Simulation summary

Calculations on BaSr3Ni2Bi2O12 (P-4m2) with DFT (PBEsol) yield a D(E) averaged from about 0.4 eV below to about 0.4 eV above EF of 0.484 states/eV per atom.
With EAM (force field), we obtain for the (100) surface of Fe₇Ni₃ (C2/m) (film 12.6 angstroms in thickness) a surface formation energy of 1.8 J m⁻².
With DFT (PBEsol), we obtain for W substituting for Ta in Ta2VO6 (P42/mnm) (1 in 8) (remark: not the ground state; doubtful: the moment doesn't fit the electron count, so bands are partly filled on this k-mesh) a total spin moment ms of the cell of 10.1 μB and a maximum site-projected spin moment of 1.850 μB.
Calculations on Vac_Ti (q = 0) in Ti₂NbTa₂C₅ (R3̄m) (calculated in a cell of 40 atoms) with hybrid DFT (HSE06) yield a D(E) averaged from about 0.4 eV below to about 0.4 eV above EF of 0.209 states/eV per atom.
With DFT (r2SCAN), we obtain for the (010) surface of In₄Sn₅ (C2/m) (film 9.6 angstroms in thickness) a computed band gap Eg of 0.0 eV.
Calculations on In_Pd (next to 8 Ag and 4 Pd) in Pd₄Ag₅ (C2/m) (on 1 of 16 sublattice sites) with DFT (r2SCAN) yield a D(E) averaged from about 0.4 eV below to about 0.4 eV above EF of 0.327 states/eV per atom.
With DFT (PBEsol), we obtain for NbW₃Mo₂ (Imma) (remark: without LO-TO splitting) an ω_max(Γ) of 265 cm-1.
Calculations on the (10-10) surface of Pd2Au3CuSn6 (P-3m1) (3.6 Å film) with hybrid DFT (HSE06) (remark: doubtful: it includes the strain energy of another functional's geometry) yield a surface formation energy of 0.7 J m⁻².